DFT results

SnSi3 (Fmm2) (+1% uniaxial strain along [001]) was studied in DFT-PBEsol, where its calculated bandgap energy equals 0.00 eV.